First-principles data

[r²SCAN+rVV10] Ga4Rh6KTe2 [P4/mmm, tetragonal] (remark: the magnetic order is undecided): largest local moment = 0.08 μB, saturation magnetisation μ_0M_s = 0.02 T, magnitude of the spin polarisation P at the Fermi energy = 39 %, min(E_non-FM) − EFM = 0.0 meV per magnetic atom
[DFT-r2SCAN] ThGaScCsTe2 [P3m1, trigonal] (remark: the magnetic order is undecided): largest local moment = 0.19 μB, saturation magnetisation μ_0M_s = 0.00 T, magnitude of the spin polarisation P at the Fermi energy = 0.00 %, min(E_non-FM) − EFM = -3.8 meV per magnetic atom
[DFT-r2SCAN] AlCoSm [Pnma, orthorhombic] (remark: 4f moments left out): largest local moment = 0.96 μB, saturation magnetisation μ_0M_s = 0.00 T, magnitude of the spin polarisation P at the Fermi energy = 0.00 %, min(E_non-FM) − EFM = -18 meV per magnetic atom
[DFT-r2SCAN] GdSr3B3N6 [R-3m, rhombohedral] (remark: the magnetic order is undecided): largest local moment = 6.89 μB, saturation magnetisation μ_0M_s = 0.38 T, min(E_non-FM) − EFM = 0.0 meV per magnetic atom
[r²SCAN+U+rVV10] Cu3Rb2O4 [C2/m, monoclinic]: largest local moment = 0.64 μB, saturation magnetisation μ_0M_s = 0.00 T, min(E_non-FM) − EFM = -102 meV per magnetic atom
[DFT-r2SCAN] Ti2PSe2 [P63mc] (remark: the magnetic order is undecided): largest local moment = 0.19 μB, saturation magnetisation μ_0M_s = 0.02 T, magnitude of the spin polarisation P at the Fermi energy = 18 %, min(E_non-FM) − EFM = 0.0 meV per magnetic atom
[DFT-r2SCAN] Mn4VN5 [P63/mmc]: largest local moment = 3.22 μB, saturation magnetisation μ_0M_s = 0.00 T, magnitude of the spin polarisation P at the Fermi energy = 0.00 %, min(E_non-FM) − EFM = -111 meV per magnetic atom
[r²SCAN+U] ReFeO5 [P4/n, tetragonal]: largest local moment = 3.77 μB, saturation magnetisation μ_0M_s = 0.00 T, min(E_non-FM) − EFM = -42 meV per magnetic atom
[DFT-r2SCAN] V3FeN4 [P-6m2, hexagonal]: largest local moment = 2.52 μB, saturation magnetisation μ_0M_s = 0.00 T, magnitude of the spin polarisation P at the Fermi energy = 0.00 %, min(E_non-FM) − EFM = -10 meV per magnetic atom
[DFT-HSE06] SrMn3InAl7Te16 [P1] (remark: the magnetic order is undecided): largest local moment = 4.55 μB, saturation magnetisation μ_0M_s = 0.06 T, min(E_non-FM) − EFM = -1 meV per magnetic atom
[DFT-r2SCAN] PtPd2Co2 [I4/mmm, tetragonal]: largest local moment = 2.23 μB, saturation magnetisation μ_0M_s = 0.89 T, magnitude of the spin polarisation P at the Fermi energy = 56 %, min(E_non-FM) − EFM = 30.3 meV per magnetic atom
[DFT-r2SCAN] Ni5Ca [F-43m, cubic]: largest local moment = 1.06 μB, saturation magnetisation μ_0M_s = 0.46 T, magnitude of the spin polarisation P at the Fermi energy = 73 %, min(E_non-FM) − EFM = 23 meV per magnetic atom
[DFT-r2SCAN] Zn2Ir4CoSiB2 [P4/mbm, tetragonal] (remark: the magnetic order is undecided): largest local moment = 0.44 μB, saturation magnetisation μ_0M_s = 0.00 T, magnitude of the spin polarisation P at the Fermi energy = 0.00 %, min(E_non-FM) − EFM = -1 meV per magnetic atom
[DFT-r2SCAN] Ru4Ag4O13 [F-43m, cubic]: largest local moment = 1.27 μB, saturation magnetisation μ_0M_s = 0.18 T, magnitude of the spin polarisation P at the Fermi energy = 81 %, min(E_non-FM) − EFM = -38.5 meV per magnetic atom
[DFT-r2SCAN] MoTa3PaY11O28 [P2, monoclinic]: largest local moment = 1.58 μB, saturation magnetisation μ_0M_s = 0.00 T, min(E_non-FM) − EFM = -1 meV per magnetic atom
[DFT-r2SCAN] LuMg2 [Cmcm] (remark: the magnetic order is undecided): largest local moment = 0.21 μB, saturation magnetisation μ_0M_s = 0.05 T, magnitude of the spin polarisation P at the Fermi energy = 20 %, min(E_non-FM) − EFM = 2 meV per magnetic atom